Ag-Zn-Al compound Ag2Zn2Al [C2/c, monoclinic], (112)-oriented surface | DFT-r2SCAN | r²SCAN adsorption energy E_ads of molecularly adsorbed CO2 -0.10 eV
molybdenum sulfide Mo3S4 [R-3, rhombohedral], (10-11)-oriented surface | DFT-r2SCAN | r²SCAN adsorption energy E_ads of molecularly adsorbed CO2 -0.41 eV
Ba-Cu-Sn compound BaCu9Sn4 [I4/mcm, tetragonal], (001)-oriented surface | DFT-r2SCAN | r²SCAN adsorption energy E_ads of molecularly adsorbed CO2 -0.30 eV
ScNi6Ge4 [P-6m2], (20-21) surface | DFT-r2SCAN | r²SCAN adsorption energy E_ads of molecularly adsorbed CO2 -1.34 eV